Computed values

PBEsol ΔSCF on r²SCAN+rVV10 geometries run on hydroxylated monoclinic HfO2(-111), with 2.3 terminal OH and 2.3 bridging OH per nm², V atom (in Cl2OV; bonded to O and 2 Cl, and to 2 O of the surface) of the adsorbed product of the step O-H* + VOCl3 → O-VOCl2* + HCl, coverage 0.76 per nm² (remark: its lab check passed, but had no case like this; its calibration, in a metal, may not carry over; the product may have lower forms; less sure, as electrons probably drifted into a level that the hole pulls down; less sure for a transition metal in a compound) finished: V 2p3/2 binding energy (referenced to the vacuum level of the adsorbate-free surface, calibrated to one measured line) = 521.78 eV